Within DD-RSH-CAM, the In_Mo defect in 2H-moly disulfide is found to have a d_min(In–S), q = 0 of 2.55 Å, a Δr(In) from the lattice site, q = 0 of 0.05 Å, a d_min(In–S), q = -1 of 2.55 Å, a Δr(In) from the lattice site, q = -1 of 0.04 Å, a d_min(In–S), q = -2 of 2.53 Å and a Δr(In) from the lattice site, q = -2 of 0.05 Å. The In_Hf defect in 1T-hafnium(IV) sulfide was studied in r²SCAN+rVV10, where its d_min(In–S), q = -1 equals 2.61 Å and its Δr(In) from the lattice site, q = -1 equals 0.00 Å. The In_Cd defect in wurtzite cadmium monosulfide (P63mc) was studied in DD-RSH-CAM, where its d_min(In–S), q = +1 equals 2.48 Å and its Δr(In) from the lattice site, q = +1 equals 0.01 Å.